Crystal  Case  Functional  Remark  net Ir loading per cycle at T = 100 °C [atoms/nm²]
Ir(acac)3/H2O thermal ALD process for Ir on Ir(100)  doses: 10 Pa for 2 s then 100 Pa for 10 s, with 5 s purges, acac: acetylacetonate  a mean-field microkinetic model on rev-vdW-DF2 (worse than guessing on published processes)  this model missed its lab check; the model has no sink for the precursor's carbon, so any that stays limits growth; saturation is unsure, as dense layers rebuild the surface; no growth of Ir; that may be false, as this functional puts deposition too far uphill  0.00